At the MACE-MPA-0 (machine-learned potential) level, MnCo<sub>2</sub>Tl<sub>3</sub> (P4/mmm) shows a c<sub>44</sub> of 28.35 GPa, a Hill-averaged Poisson ratio of 0.394, a polycrystalline longitudinal sound velocity of 2.991 km/s, an isotropic aggregate V<sub>S</sub> of 1.253 km/s and a Θ<sub>D</sub> (elastic) of 162.0 K.
At the DFT-PBEsol level, Ca (I4/mmm) shows a c<sub>44</sub> of 15.72 GPa.
According to PET-OMat-S (machine-learned potential), AuSi (P6<sub>3</sub>/mmc) has a c<sub>44</sub> of 3.38 GPa, a Hill-averaged Poisson ratio of 0.459, a polycrystalline longitudinal sound velocity of 3.361 km/s, an isotropic aggregate V<sub>S</sub> of 0.923 km/s and a Θ<sub>D</sub> (elastic) of 118.7 K.
At the DFT-PBEsol level, C15 HfFe<sub>2</sub> (Fd-3m) shows a c<sub>44</sub> of 102.8 GPa, a largest on-site spin moment of 1.773 μ_B, a Hill-averaged Poisson ratio of 0.294, a polycrystalline longitudinal sound velocity of 5.046 km/s, an isotropic aggregate V<sub>S</sub> of 2.727 km/s and a Θ<sub>D</sub> (elastic) of 379.7 K.
According to SOGGA, Hg5ZnS2Te4 (P3m1) (on the lattice of Cd5ZnS2Te4) has a c<sub>44</sub> of 12.00 GPa, a Hill-averaged Poisson ratio of 0.374, a polycrystalline longitudinal sound velocity of 3.030 km/s, an isotropic aggregate V<sub>S</sub> of 1.358 km/s and a Θ<sub>D</sub> (elastic) of 147.7 K.
At the PET-MAD-S 1.6 (machine-learned potential) level, V<sub>4</sub>ZrC<sub>4</sub> (I4/m) shows a c<sub>44</sub> of 94.58 GPa, a Hill-averaged Poisson ratio of 0.256, a polycrystalline longitudinal sound velocity of 7.803 km/s, an isotropic aggregate V<sub>S</sub> of 4.467 km/s and a Θ<sub>D</sub> (elastic) of 670.9 K.
At the DFT-r2SCAN level, Ni7Co (R-3m) (on the lattice of Mn7Co) (remark: doubtful: a control may not isolate what it is meant to, or may not be quite as described) shows a c<sub>44</sub> of 13.03 GPa and a largest on-site spin moment of 2.187 μ_B.
At the MACE-MPA-0 (machine-learned potential) level, VSi4C5 (R3m) shows a c<sub>44</sub> of 84.32 GPa, a Hill-averaged Poisson ratio of 0.264, a polycrystalline longitudinal sound velocity of 10.09 km/s, an isotropic aggregate V<sub>S</sub> of 5.710 km/s and a Θ<sub>D</sub> (elastic) of 855.8 K.